Calculated properties

Calculations on Si4TeO11 (R-3c) with r2SCAN yield a net magnetic moment μ of 0.00 μB/atom. Calculations on TcAl2 (P6222) with r2SCAN yield a net magnetic moment μ of 0.00 μB/atom. Calculations on titanium dibromide (TiBr2) (P63/mmc, hexagonal) with r2SCAN+D4 yield a net magnetic moment μ of 0.00 μB/atom. With r2SCAN+rVV10, we obtain for half-Heusler MgCuSb a net magnetic moment μ of 0.00 μB/atom. With r2SCAN+rVV10, we obtain for Nb2OTe4Cl10 (P-1, triclinic) a net magnetic moment μ of 0.00 μB/atom. Calculations on MgSn3Te4 (R3m, rhombohedral) with r2SCAN+rVV10 yield a net magnetic moment μ of 0.00 μB/atom. With r2SCAN, we obtain for Ag6Zn2Si (P-62m, hexagonal) a net magnetic moment μ of 0.00 μB/atom. Calculations on MgZn7Pd4O12 (P-4m2, tetragonal) with r2SCAN yield a net magnetic moment μ of 0.00 μB/atom. With r2SCAN, we obtain for Si6P (Pnma) a net magnetic moment μ of 0.00 μB/atom. With r2SCAN+U, we obtain for Mg8Ni3O12 (P3112, trigonal) (remark: the magnetic order is undecided) a net magnetic moment μ of 0.17 μB/atom. Calculations on KGa2VO6 (I41/a, tetragonal) with r2SCAN+U yield a net magnetic moment μ of 0.00 μB/atom. With HSE06, we obtain for Mg3Al2N4 (P-3m1, trigonal) a net magnetic moment μ of 0.00 μB/atom.